First-principles data

At the hybrid DFT (HSE06) level, hexagonal LiBa<sub>2</sub>CuBi<sub>2</sub> (space group P-6m2, No. 187) shows a mean electron effective mass of 0.05 m_e.
At the hybrid DFT (HSE06) level, trigonal MgLaCo<sub>2</sub>P<sub>2</sub> (space group P-3m1, No. 164) shows a density of states within about 0.2 eV of the Fermi level of 0.425 states/eV per atom.
At the hybrid DFT (HSE06) level, tetragonal BaMnAs (space group P4/nmm, No. 129) (remark: doubtful: it relaxed to a cell whose proportions differ from the given one's by over 8%) shows a net magnetic moment of 1.34 μB/atom.
According to MGGAC, pyrite-type silicon diarsenide has a theoretical band gap of 0.00 eV.
At the DFT (LDA) level, GeAs2S4 (space group R-3m) (remark: doubtful) shows a hole mass (harmonic mean over directions) of 0.282 m_e.
At the hybrid DFT (HSE06) level, AuCu6Zn (space group P4/mmm) shows a density of states within about 0.2 eV of the Fermi level of 0.201 states/eV per atom.
At the DFT (r2SCAN) level, tetragonal Cs<sub>2</sub>GeCl<sub>5</sub>I (space group I4mm, No. 107) (under biaxial strain of +0.75% in the (110) plane) shows a volume of 33.6 Å³/atom.
According to EAM (force field), rhombohedral Pt<sub>3</sub>Au<sub>2</sub> (space group R-3m, No. 166) has a volume of 16.7 Å³/atom.